{"formula": "V at the coincidence interface of Ru(0001) with β-Si3N4(0001)", "case": "one solute atom per 1.58 nm², matched at 25:3 surface cells, rotated by 30°, Si3N4 strained by 2.6% and 2.6%", "xc": "r²SCAN", "remark": "this method missed its lab check; an idealized interface, with no sites tried inside the Si3N4; the fracture surfaces are metastable", "change in ideal work of separation per segregant atom, Rice-Wang thermodynamic model, segregant on the Ru fracture surface (negative if embrittling) [eV]": 0.04, "ΔW_sep (solute on the Ru fracture surface) [J/m²]": 0.00}